- Ga<sub>6</sub>Mn<sub>2</sub>Sc<sub>3</sub> (space group Pnma): r2SCAN occupation n_3d per Sc atom 1.9, Sc 3d-band center vs. E<sub>F</sub> (occupied states) -1.83 eV, occupation n_3d per Mn atom 5.7, Mn 3d-band center vs. E<sub>F</sub> (occupied states) -2.72 eV, occupation n_4s per Ga atom 1.1, Ga 4s-band center vs. E<sub>F</sub> (occupied states) -6.84 eV
- La<sub>2</sub>Si<sub>4</sub>CN<sub>6</sub> (space group Pnma): r²SCAN shifted to the HSE06 gap refractive index in the long-wavelength limit 2.32, electronic contribution to the dielectric constant 5.37, RI at 589 nm 2.39, static electronic birefringence 0.049, refractive-index anisotropy at 589 nm 0.056, Abbe number (ν<sub>d</sub>) 24